Relaxed structures from a DFT study of these cases:
- an O dangling bond (backed by one Ge) with added H near the interface of GeO2 on Ge(001) (model 2)
- an O dangling bond (backed by one Ge) near the interface of GeO2 on Ge(001) (model 2)

They can include metastable forms and reference structures, such as a clean host or a free molecule. Learned potentials proposed many of the starting structures, and made any amorphous part.

A periodic cell (Ge124H5O64, charge +1), relaxed in r2SCAN:
193
Lattice="11.3532 0 0 0 11.3532 0 -0.3471 0.6245 28.2975" pbc="T T T"
O 10.982 2.478 0.037
Ge 7.512 1.586 0.137
Ge 4.627 4.384 0.098
O 6.34 8.262 0.158
O 0.425 8.401 0.235
O 4.117 9.905 0.191
O 9.331 4.475 0.896
O 9.732 10.204 0.902
Ge 2.804 5.772 1.245
Ge 5.225 9.043 1.305
Ge 5.707 2.711 1.5
Ge 10.902 9.055 1.602
Ge 2.116 0.718 1.747
Ge 0.277 2.446 1.7
Ge 8.597 11.374 1.657
Ge 8.328 5.544 1.806
Ge 1.317 4.436 2.74
Ge 4.033 7.327 2.723
Ge 9.686 7.326 2.857
Ge 6.843 10.172 2.857
Ge 4.055 1.596 2.963
Ge 1.171 10.221 3.027
Ge 9.838 1.534 3.11
Ge 6.744 4.262 3.08
Ge 11.189 5.832 4.2
Ge 2.709 3.131 4.333
Ge 5.414 5.929 4.299
Ge 2.644 8.691 4.259
Ge 8.219 8.679 4.295
Ge 5.475 0.175 4.359
Ge 8.38 2.995 4.425
Ge 11.171 0.157 4.575
Ge 9.821 4.454 5.749
Ge 1.218 7.277 5.693
Ge 4.074 10.077 5.746
Ge 6.898 1.585 5.794
Ge 1.315 1.655 5.787
Ge 4.06 4.513 5.796
Ge 6.895 7.261 5.758
Ge 9.67 10.057 5.798
Ge 8.366 5.859 7.148
Ge 2.701 0.191 7.171
Ge 8.32 0.165 7.212
Ge 11.231 3.04 7.198
Ge 5.504 3.061 7.175
Ge 2.627 5.896 7.192
Ge 5.497 8.685 7.185
Ge 11.148 8.66 7.162
Ge 1.243 10.121 8.547
Ge 4.107 1.614 8.599
Ge 9.789 1.593 8.588
Ge 1.262 4.452 8.643
Ge 6.953 4.452 8.587
Ge 9.773 7.244 8.614
Ge 4.088 7.278 8.613
Ge 6.915 10.107 8.625
Ge 2.702 3.025 10.044
Ge 8.379 3.031 9.986
Ge 5.527 5.85 10.028
Ge 2.67 8.725 9.973
Ge 8.351 8.669 10.014
Ge 11.221 11.533 10.017
Ge 5.531 11.57 10.016
Ge 11.194 5.849 10.056
Ge 6.957 1.653 11.421
Ge 1.306 7.29 11.409
Ge 4.1 10.134 11.381
Ge 9.802 10.074 11.406
Ge 1.291 1.6 11.47
Ge 4.138 4.426 11.488
Ge 9.777 4.409 11.457
Ge 6.936 7.271 11.467
Ge 8.356 11.517 12.74
Ge -0.108 8.665 12.835
Ge 5.477 8.721 12.82
Ge -0.134 3.022 12.889
Ge 5.579 3.037 12.944
Ge 8.364 5.827 12.875
Ge 2.729 5.904 12.854
Ge 2.77 11.54 12.854
Ge 9.758 1.509 14.186
Ge 1.376 10.057 14.21
Ge 6.921 10.164 14.165
Ge 4.21 1.534 14.346
Ge 1.312 4.504 14.264
Ge 9.884 7.184 14.251
Ge 4.112 7.327 14.336
Ge 6.982 4.473 14.421
Ge 8.264 8.575 15.396
Ge -0.048 11.496 15.498
Ge 8.395 2.908 15.644
Ge 2.782 3.079 15.563
Ge -0.113 5.833 15.812
Ge 5.846 6.29 15.774
Ge 2.692 8.701 15.799
Ge 5.641 11.443 15.826
O 7.084 7.493 16.146
H 3.626 3.948 16.505
Ge 1.21 1.745 16.793
O 8.841 9.387 16.846
Ge 10.115 3.968 16.982
Ge 7.103 1.556 17.181
Ge 10.412 10.07 17.242
Ge 1.085 7.455 17.259
Ge 4.085 10.103 17.261
O 0.061 2.889 17.544
O 5.277 6.182 17.461
O 0.039 8.746 17.895
O 6.019 2.657 18.111
Ge 2.665 0.551 18.348
O 9.263 4.177 18.522
O 4.616 8.909 18.496
O 10.067 11.213 18.531
O 1.748 6.591 18.671
Ge 5.376 7.355 18.781
Ge 8.444 0.457 18.902
O 3.396 2.049 19.021
O 7.375 10.403 19.019
Ge 5.04 2.333 19.522
O 6.894 7.735 19.593
O 1.79 10.995 19.567
O 4.507 6.391 19.983
Ge 9.991 4.149 20.106
O 5.479 0.796 20.25
H 8.575 1.218 20.22
Ge 1.286 5.867 20.199
O 10.895 5.652 20.252
Ge 7.406 9.248 20.309
O 11.027 2.786 20.494
O 2.034 4.282 20.488
O 5.275 3.587 20.695
O 9.009 9.07 20.965
O 8.616 3.866 21.14
Ge 5.17 5.263 21.141
Ge 1.298 11.273 21.21
Ge 1.139 3.066 21.411
O 10.946 11.017 21.352
O 1.725 6.894 21.543
O 6.471 9.936 21.648
O 1.889 1.517 21.668
O 6.703 5.832 21.754
Ge 5.803 11.537 21.844
O 2.026 9.955 22.08
Ge 9.942 9.889 22.207
Ge 7.997 4.87 22.41
O 4.141 8.213 22.427
O 4.034 5.34 22.468
Ge 3.095 6.795 22.613
O 6.709 1.417 22.662
O 9.389 5.803 22.905
O 4.431 11.204 22.879
O 0.732 3.766 22.972
Ge 3.494 9.749 22.962
O 10.673 8.529 23.057
O 9.024 10.934 23.277
O 7.989 8.086 23.64
Ge 9.564 7.336 23.71
O 7.359 3.961 23.754
Ge 6.871 2.34 24.131
O 0.788 11.196 24.1
H 1.328 10.405 24.243
O 2.589 6.773 24.29
H 5.589 9.048 24.276
Ge 1.072 3.453 24.65
O 3.072 9.561 24.676
O 2.743 2.944 24.759
Ge 6.947 8.768 24.846
Ge 8.772 11.312 24.963
O 8.125 1.585 25.089
O 5.458 2.428 25.142
O 10.095 7.054 25.333
O 0.104 2.22 25.417
O 0.694 4.912 25.521
Ge 2.806 8.021 25.481
O 7.595 10.203 25.615
Ge 0.359 11.864 25.652
Ge 4.002 2.909 25.95
O 6.857 7.541 26.117
O 10.128 11.246 26.063
Ge 10.624 5.653 26.211
O 9.255 4.572 26.427
O 1.342 8.125 26.387
O 4.064 4.494 26.709
O 4.003 7.68 26.71
O 1.555 11.35 26.817
H 6.547 1.647 27.171
O 3.802 1.751 27.259
Ge 5.632 7.6 27.328
O -0.254 6.276 27.776
Ge 9.023 3.768 27.97
Ge 0.92 7.577 27.999
Ge 2.731 11.9 27.998
O 5.699 6.133 28.29

A periodic cell (Ge124H5O64, net moment 1 μB), relaxed in HSE06:
193
Lattice="11.3532 0 0 0 11.3532 0 -0.3471 0.6245 28.2975" pbc="T T T"
O 11.031 2.433 0.068
Ge 4.546 4.317 0.138
O 6.246 8.184 0.129
Ge 7.538 1.624 0.191
O 0.42 8.365 0.305
O 4.032 9.833 0.266
O 9.739 10.182 0.962
O 9.433 4.352 1.087
Ge 2.796 5.757 1.291
Ge 5.206 8.987 1.317
Ge 8.355 5.714 1.5
Ge 5.773 2.782 1.577
Ge 0.309 2.434 1.734
Ge 10.9 9.03 1.673
Ge 8.611 11.368 1.684
Ge 2.183 0.748 1.778
Ge 1.326 4.426 2.787
Ge 4.042 7.306 2.766
Ge 9.711 7.268 2.897
Ge 6.853 10.14 2.851
Ge 4.123 1.62 2.991
Ge 6.911 4.417 3.004
Ge 1.207 10.232 3.022
Ge 9.861 1.529 3.137
Ge 11.229 5.85 4.234
Ge 2.748 3.129 4.35
Ge 5.469 5.916 4.292
Ge 2.663 8.7 4.275
Ge 8.253 8.664 4.292
Ge 5.515 0.165 4.368
Ge 8.392 3.034 4.387
Ge 11.208 0.153 4.583
Ge 9.847 4.452 5.742
Ge 1.262 7.269 5.714
Ge 6.952 1.599 5.771
Ge 1.343 1.658 5.793
Ge 4.109 4.517 5.795
Ge 6.914 7.269 5.762
Ge 9.695 10.049 5.792
Ge 4.104 10.078 5.752
Ge 8.392 5.858 7.138
Ge 2.728 0.193 7.17
Ge 8.354 0.172 7.2
Ge 11.253 3.048 7.194
Ge 5.541 3.052 7.162
Ge 2.678 5.899 7.198
Ge 5.527 8.69 7.191
Ge 11.174 8.655 7.158
Ge 1.265 10.121 8.539
Ge 4.137 1.617 8.591
Ge 9.819 1.595 8.581
Ge 1.294 4.455 8.633
Ge 6.981 4.451 8.576
Ge 9.796 7.241 8.607
Ge 4.125 7.279 8.617
Ge 6.949 10.118 8.617
Ge 5.558 0.22 10.009
Ge 2.728 3.027 10.033
Ge 8.405 3.031 9.975
Ge 5.56 5.847 10.021
Ge 11.222 5.849 10.046
Ge 2.695 8.727 9.961
Ge 8.375 8.669 10.003
Ge -0.108 11.535 10.007
Ge 6.98 1.658 11.411
Ge 9.8 4.41 11.444
Ge 1.333 7.293 11.395
Ge 4.123 10.136 11.368
Ge 9.825 10.076 11.39
Ge 1.314 1.601 11.455
Ge 4.164 4.427 11.474
Ge 6.959 7.273 11.457
Ge 8.373 11.514 12.725
Ge 2.759 5.908 12.838
Ge -0.084 8.668 12.813
Ge 5.493 8.72 12.808
Ge 2.791 11.543 12.838
Ge -0.114 3.021 12.872
Ge 5.6 3.039 12.93
Ge 8.383 5.828 12.86
Ge 9.774 1.506 14.165
Ge 1.333 4.509 14.233
Ge 9.902 7.195 14.22
Ge 1.396 10.06 14.188
Ge 6.931 10.168 14.153
Ge 4.227 1.538 14.328
Ge 4.136 7.327 14.331
Ge 6.996 4.477 14.405
Ge 8.281 8.578 15.371
Ge 2.8 3.088 15.539
Ge -0.031 11.498 15.477
Ge 8.406 2.904 15.62
Ge -0.097 5.837 15.767
Ge 5.874 6.291 15.768
Ge 2.702 8.701 15.778
Ge 5.646 11.449 15.814
O 7.135 7.467 16.115
H 3.64 3.953 16.49
Ge 1.223 1.755 16.762
O 8.855 9.408 16.808
Ge 10.136 3.974 16.933
Ge 7.109 1.563 17.171
Ge 1.085 7.453 17.218
Ge 4.085 10.107 17.244
Ge 10.421 10.075 17.218
O 0.071 2.895 17.506
O 5.327 6.199 17.46
O 0.038 8.739 17.847
O 6.044 2.65 18.131
Ge 2.661 0.557 18.326
O 9.272 4.223 18.452
O 4.639 8.909 18.458
O 10.066 11.213 18.502
O 1.72 6.571 18.626
Ge 5.391 7.364 18.78
Ge 8.452 0.457 18.882
O 3.416 2.039 18.988
O 7.382 10.416 19.033
Ge 5.039 2.345 19.52
O 1.747 11.033 19.535
O 6.883 7.76 19.625
O 4.513 6.408 19.97
Ge 9.929 4.219 20.057
H 8.59 1.237 20.187
O 10.846 5.705 20.203
Ge 1.233 5.892 20.16
O 5.467 0.829 20.282
Ge 7.398 9.273 20.328
O 10.928 2.856 20.514
O 1.94 4.305 20.49
O 5.222 3.62 20.674
O 8.508 3.988 21.024
O 8.99 9.1 20.992
Ge 5.113 5.281 21.154
Ge 1.259 11.298 21.177
Ge 1.05 3.096 21.416
O 10.921 11.03 21.373
O 1.684 6.941 21.473
O 1.811 1.55 21.62
O 6.458 9.971 21.649
O 6.607 5.829 21.858
Ge 5.782 11.56 21.868
O 2.018 10.007 22.043
Ge 9.927 9.904 22.237
Ge 7.972 4.898 22.394
O 3.934 5.371 22.435
O 4.075 8.232 22.429
Ge 3.011 6.831 22.587
O 6.653 1.444 22.703
O 9.366 5.841 22.837
O 4.414 11.204 22.89
O 0.677 3.742 22.995
Ge 3.449 9.772 22.96
O 10.657 8.537 23.06
O 9.023 10.952 23.307
O 7.496 3.925 23.746
Ge 9.566 7.331 23.706
O 8.003 8.093 23.657
Ge 6.85 2.374 24.16
O 2.449 6.829 24.236
H 5.564 8.96 24.238
O 0.786 11.148 24.197
H 1.427 10.446 24.381
Ge 1.02 3.403 24.668
O 3.006 9.573 24.659
O 2.671 2.847 24.764
Ge 6.917 8.729 24.844
Ge 8.708 11.302 24.986
O 8.033 1.554 25.134
O 5.434 2.676 25.112
O 10.1 7.001 25.308
O 0.027 2.183 25.409
O 0.661 4.864 25.528
Ge 2.74 8.028 25.458
O 7.512 10.195 25.582
Ge 0.294 11.841 25.712
Ge 3.931 2.83 25.955
O 6.852 7.521 26.115
O 10.056 11.226 26.079
Ge 10.617 5.63 26.235
O 1.338 8.144 26.438
O 9.252 4.58 26.521
O 4.015 7.643 26.56
O 3.752 4.328 26.835
O 1.436 11.375 26.937
O 3.867 1.501 27.091
H 6.562 1.687 27.227
Ge 5.588 7.531 27.287
O -0.247 6.275 27.776
Ge 0.917 7.571 28.042
Ge 2.733 11.862 28.017
Ge 9.079 3.775 28.076
O 5.6 6.014 28.129
